Computed values

| crystal | symmetry | case | theory | remark | result | experimental value |
|---|---|---|---|---|---|---|
| tetragonal Rb<sub>2</sub>PdF<sub>5</sub> | P4/mmm, #123 | ε<sub>biax</sub> = +2.4% in the (100) plane | BLYP | - | density of states within about 0.2 eV of the Fermi level 0.075 states/eV per atom | - |
| α-Ga<sub>2</sub>O<sub>3</sub> | R-3c, #167 | - | CAM-B3LYP | - | theoretical band gap 7.87 eV | band gap = 5.1 eV (α, corundum) |
| trigonal Hf<sub>2</sub>Nb<sub>3</sub>N<sub>4</sub> | P-3m1, #164 | - | PBEsol+DMFT | - | largest lasting moment of a d shell in the paramagnet 0.108 μB; largest instantaneous moment of a d shell 1.688 μB; mass enhancement of the quasiparticles 1.102 | - |
| Ba2CuAl | R3m | - | r2SCAN | doubtful | resistivity at 300 K 97.7 μΩ cm | - |